Calculations on MoO2Br2 adsorbed on a full inhibitor layer of (dimethylamino)trimethylsilane (bound by SiMe3(NMe2) → SiC5H14N* + ½ H2; 2.0 per nm²) on Mo (110), bare (1.54 nm² periodic slab model) with r2SCAN+rVV10 (remark: the inhibitors move aside, over an unknown barrier) yield a shortest adsorbate–surface O–Mo distance (O of the adsorbate, Mo of the surface) of 2.02 Å, a shortest Mo_mol···Mo_surf contact of 2.36 Å, a Mo height of the precursor above the pristine layer's top heavy atom of -2.8 Å and a total Bader charge of the adsorbed molecule of -2.35 e.